Computed values

formula  space group  case  expt.  functional  remark  result
MgPo  F4̄3m  -  -  DFT (PBEsol)  -  bulk modulus 31 GPa
GaP  Pa-3  -  GaP (phase not stated): band gap = 2.25 eV (298 K, from conductivity slope or optical absorption edge, not stated which)  HSEsol  -  calculated band gap 0.81 eV
intermetallic YSc₃Pd₄  P4/mmm  -  -  SevenNet-0 (machine-learned potential)  without LO-TO splitting  top optical phonon 196 cm-1
intermetallic La₂Lu₄CuAg  I4mm  -  -  PET-OMat-S (machine-learned potential)  -  shear modulus (Hill average) 19.72 GPa; Young's modulus (Hill average) 51.74 GPa; highest zone-centre vibration of the computed cell 116.5 cm⁻¹; energy of mixing from LaLu2Cu and LaLu2Ag in the P4mm structure 8.560 meV/atom; Poisson's ratio (Hill average) 0.312; longitudinal speed of sound in a polycrystal 2.897 km/s
intermetallic Ti₃W₅  Im3̄m  -  -  PBEsol+DMFT  -  largest lasting moment of a d shell in the paramagnet 0.129 μB; largest instantaneous moment of a d shell 1.596 μB; mass enhancement of the quasiparticles 1.065
Ga₂AlPAs₂  I4̄m2  at a pressure of 0.5 GPa  -  B3PW91  -  calculated smallest direct gap 2.512 eV
ZrO2  P42/nmc  +1% biaxial strain in the (100) plane  unstrained ZrO2 (tetragonal, P42/nmc): band gap = 5.8 eV  WC  -  calculated band gap 4.04 eV
Mg5S3Se2  Cm  -  -  vdW-DF2  -  volume 25.1 Å³/atom